Simulation summary

DFT (r2SCAN) predicts that La2Rh2Ga (space group Immm) has a 5d-projected local density of states at the Fermi level per eV per lanthanum atom of 0.63, a 4f-projected local density of states at the Fermi level per eV per lanthanum atom of 0.088, a 4d-projected local density of states at the Fermi level per eV per rhodium atom of 0.42, a 4s-projected local density of states at the Fermi level per eV per gallium atom of 0.047 and a 4p-projected local density of states at the Fermi level per eV per gallium atom of 0.72. DFT (r2SCAN) predicts that CaMg3Ni (space group Cmmm) has a 3d-projected local density of states at the Fermi level per eV per calcium atom of 0.64 and a 3d-projected local density of states at the Fermi level per eV per nickel atom of 0.50. DFT (r2SCAN) predicts that intermetallic Y2Pd4InGa3 (space group #115) has a 4d-projected local density of states at the Fermi level per eV per yttrium atom of 0.86, a 4d-projected local density of states at the Fermi level per eV per palladium atom of 0.26, a 5s-projected local density of states at the Fermi level per eV per indium atom of 0.058, a 5p-projected local density of states at the Fermi level per eV per indium atom of 0.56, a 4s-projected local density of states at the Fermi level per eV per gallium atom of 0.042 and a 4p-projected local density of states at the Fermi level per eV per gallium atom of 0.57. DFT (r2SCAN) gives intermetallic YPtAl2 (space group #62) a 4d-projected local density of states at the Fermi level per eV per yttrium atom of 0.46, a 5d-projected local density of states at the Fermi level per eV per platinum atom of 0.12 and a 3p-projected local density of states at the Fermi level per eV per aluminum atom of 0.18. DFT (r2SCAN) predicts that La2RhPdZn (space group P21/m) has a 5d-projected local density of states at the Fermi level per eV per lanthanum atom of 0.76, a 4f-projected local density of states at the Fermi level per eV per lanthanum atom of 0.083, a 4d-projected local density of states at the Fermi level per eV per rhodium atom of 0.30, a 4d-projected local density of states at the Fermi level per eV per palladium atom of 0.11 and a 3d-projected local density of states at the Fermi level per eV per zinc atom of 0.007. r2SCAN+rVV10 gives intermetallic SrBi (space group #123) a 4d-projected local density of states at the Fermi level per eV per strontium atom of 0.24, a 6s-projected local density of states at the Fermi level per eV per bismuth atom of 0.019 and a 6p-projected local density of states at the Fermi level per eV per bismuth atom of 0.71. DFT (r2SCAN) gives vanadium germanide (V6Ge5) (space group #72) a 3d-projected local density of states at the Fermi level per eV per vanadium atom of 0.87, a 4s-projected local density of states at the Fermi level per eV per germanium atom of 0.014 and a 4p-projected local density of states at the Fermi level per eV per germanium atom of 0.076. DFT (r2SCAN) gives intermetallic VCoAl (space group #63) a 3d-projected local density of states at the Fermi level per eV per vanadium atom of 0.68, a 3d-projected local density of states at the Fermi level per eV per cobalt atom of 0.38 and a 3p-projected local density of states at the Fermi level per eV per aluminum atom of 0.11. DFT (r2SCAN) predicts that intermetallic Mg3Ru2IrSn3 (space group #189) has a 4d-projected local density of states at the Fermi level per eV per ruthenium atom of 0.83, a 5d-projected local density of states at the Fermi level per eV per iridium atom of 0.30, a 5s-projected local density of states at the Fermi level per eV per tin atom of 0.056 and a 5p-projected local density of states at the Fermi level per eV per tin atom of 0.41. r2SCAN+rVV10 predicts that Sr8As5P (space group #82) has a 4d-projected local density of states at the Fermi level per eV per strontium atom of 0.31, a 4s-projected local density of states at the Fermi level per eV per arsenic atom of 0.007, a 4p-projected local density of states at the Fermi level per eV per arsenic atom of 1.65 and a 3p-projected local density of states at the Fermi level per eV per phosphorus atom of 1.25. r2SCAN+U predicts that CrReO4 (space group C2/m) has a 3d-projected local density of states at the Fermi level per eV per chromium atom of 0.038, a 5d-projected local density of states at the Fermi level per eV per rhenium atom of 0.28 and a 2p-projected local density of states at the Fermi level per eV per oxygen atom of 0.041. DFT (r2SCAN) predicts that intermetallic SrNi2Cu4 (space group #139) has a 4d-projected local density of states at the Fermi level per eV per strontium atom of 0.41, a 3d-projected local density of states at the Fermi level per eV per nickel atom of 1.03 and a 3d-projected local density of states at the Fermi level per eV per copper atom of 0.11. DFT (r2SCAN) gives intermetallic Ba2RhAu3In4 (space group #115) a 5d-projected local density of states at the Fermi level per eV per barium atom of 0.53, a 4d-projected local density of states at the Fermi level per eV per rhodium atom of 0.74, a 5d-projected local density of states at the Fermi level per eV per gold atom of 0.090, a 5s-projected local density of states at the Fermi level per eV per indium atom of 0.062 and a 5p-projected local density of states at the Fermi level per eV per indium atom of 0.62. DFT (r2SCAN) gives erbium cobalt germanide (ErCoGe2) (space group #63) a 5d-projected local density of states at the Fermi level per eV per erbium atom of 0.42, a 3d-projected local density of states at the Fermi level per eV per cobalt atom of 0.68, a 4s-projected local density of states at the Fermi level per eV per germanium atom of 0.030 and a 4p-projected local density of states at the Fermi level per eV per germanium atom of 0.19. DFT (r2SCAN) predicts that intermetallic SrHfZn4 (space group #191) has a 4d-projected local density of states at the Fermi level per eV per strontium atom of 0.60, a 5d-projected local density of states at the Fermi level per eV per hafnium atom of 0.86 and a 3d-projected local density of states at the Fermi level per eV per zinc atom of 0.010. r2SCAN+U predicts that strontium titanium oxide (Sr2Ti2O5) (space group #55) has a 4d-projected local density of states at the Fermi level per eV per strontium atom of 0.003, a 3d-projected local density of states at the Fermi level per eV per titanium atom of 0.036 and a 2p-projected local density of states at the Fermi level per eV per oxygen atom of 0.003. DFT (r2SCAN) predicts that Sc2Mo4Al3C3 (space group Cmcm) has a 3d-projected local density of states at the Fermi level per eV per scandium atom of 0.52, a 4d-projected local density of states at the Fermi level per eV per molybdenum atom of 1.06, a 3p-projected local density of states at the Fermi level per eV per aluminum atom of 0.20 and a 2p-projected local density of states at the Fermi level per eV per carbon atom of 0.11. DFT (r2SCAN) gives intermetallic TiNiPd6 (space group #123) a 3d-projected local density of states at the Fermi level per eV per titanium atom of 0.40, a 3d-projected local density of states at the Fermi level per eV per nickel atom of 1.11 and a 4d-projected local density of states at the Fermi level per eV per palladium atom of 0.56. DFT (r2SCAN) predicts that Rb3LiTl2F9 (space group P-3m1) has a 6s-projected local density of states at the Fermi level per eV per thallium atom of 0.41, a 6p-projected local density of states at the Fermi level per eV per thallium atom of 0.017 and a 2p-projected local density of states at the Fermi level per eV per fluorine atom of 0.060. DFT (r2SCAN) gives RhPt9Cu2 (space group P4/mmm) a 4d-projected local density of states at the Fermi level per eV per rhodium atom of 1.27, a 5d-projected local density of states at the Fermi level per eV per platinum atom of 0.89 and a 3d-projected local density of states at the Fermi level per eV per copper atom of 0.30. DFT (r2SCAN) predicts that NbCoRh (space group Ima2) has a 4d-projected local density of states at the Fermi level per eV per niobium atom of 0.48, a 3d-projected local density of states at the Fermi level per eV per cobalt atom of 0.65 and a 4d-projected local density of states at the Fermi level per eV per rhodium atom of 0.41. r2SCAN+rVV10 gives hafnium titanium telluride (HfTiTe3) (space group #11) a 5d-projected local density of states at the Fermi level per eV per hafnium atom of 0.83, a 3d-projected local density of states at the Fermi level per eV per titanium atom of 0.85, a 5s-projected local density of states at the Fermi level per eV per tellurium atom of 0.006 and a 5p-projected local density of states at the Fermi level per eV per tellurium atom of 0.098. DFT (r2SCAN) gives intermetallic Nb6Cu7 (space group #166) a 4d-projected local density of states at the Fermi level per eV per niobium atom of 1.01 and a 3d-projected local density of states at the Fermi level per eV per copper atom of 0.20. r2SCAN+rVV10 predicts that Ag2MnAsSe4 (space group I-4) has a 4d-projected local density of states at the Fermi level per eV per silver atom of 0.028, a 3d-projected local density of states at the Fermi level per eV per manganese atom of 0.060, a 4s-projected local density of states at the Fermi level per eV per arsenic atom of 0.063, a 4p-projected local density of states at the Fermi level per eV per arsenic atom of 0.005 and a 4p-projected local density of states at the Fermi level per eV per selenium atom of 0.099. DFT (r2SCAN) predicts that gallium tin oxide (GaSnO2) (space group #166) has a 4s-projected local density of states at the Fermi level per eV per gallium atom of 0.007, a 4p-projected local density of states at the Fermi level per eV per gallium atom of 0.005, a 5s-projected local density of states at the Fermi level per eV per tin atom of 0.13, a 5p-projected local density of states at the Fermi level per eV per tin atom of 0.19 and a 2p-projected local density of states at the Fermi level per eV per oxygen atom of 0.027. DFT (r2SCAN) predicts that Sc4Rh7Sb6 (space group Im-3m) has a 3d-projected local density of states at the Fermi level per eV per scandium atom of 0.59, a 4d-projected local density of states at the Fermi level per eV per rhodium atom of 0.61, a 5s-projected local density of states at the Fermi level per eV per antimony atom of 0.052 and a 5p-projected local density of states at the Fermi level per eV per antimony atom of 0.23. DFT (r2SCAN) gives Zr3RuAl3Si2 (space group P-62m) a 4d-projected local density of states at the Fermi level per eV per zirconium atom of 1.04, a 4d-projected local density of states at the Fermi level per eV per ruthenium atom of 0.54, a 3p-projected local density of states at the Fermi level per eV per aluminum atom of 0.17 and a 3p-projected local density of states at the Fermi level per eV per silicon atom of 0.10. DFT (r2SCAN) predicts that intermetallic Zr2Ni2Ga (space group #127) has a 4d-projected local density of states at the Fermi level per eV per zirconium atom of 0.72, a 3d-projected local density of states at the Fermi level per eV per nickel atom of 0.33, a 4s-projected local density of states at the Fermi level per eV per gallium atom of 0.020 and a 4p-projected local density of states at the Fermi level per eV per gallium atom of 0.35. DFT (r2SCAN) predicts that scandium platinum aluminum silicide (Sc3PtAl3Si2) (space group #189) has a 3d-projected local density of states at the Fermi level per eV per scandium atom of 0.70, a 5d-projected local density of states at the Fermi level per eV per platinum atom of 0.25, a 3p-projected local density of states at the Fermi level per eV per aluminum atom of 0.23 and a 3p-projected local density of states at the Fermi level per eV per silicon atom of 0.13. DFT (r2SCAN) predicts that Sc2Cu3Ag (space group P4mm) has a 3d-projected local density of states at the Fermi level per eV per scandium atom of 0.53, a 3d-projected local density of states at the Fermi level per eV per copper atom of 0.039 and a 4d-projected local density of states at the Fermi level per eV per silver atom of 0.023. DFT (r2SCAN) gives intermetallic Mg2Ag2Au (space group #12) a 4d-projected local density of states at the Fermi level per eV per silver atom of 0.027 and a 5d-projected local density of states at the Fermi level per eV per gold atom of 0.042. r2SCAN+rVV10 gives manganese indium tin selenide (MnInSn2Se4) (space group #10) a 3d-projected local density of states at the Fermi level per eV per manganese atom of 0.086, a 5s-projected local density of states at the Fermi level per eV per indium atom of 0.56, a 5p-projected local density of states at the Fermi level per eV per indium atom of 0.070, a 5s-projected local density of states at the Fermi level per eV per tin atom of 0.040, a 5p-projected local density of states at the Fermi level per eV per tin atom of 0.20 and a 4p-projected local density of states at the Fermi level per eV per selenium atom of 0.15.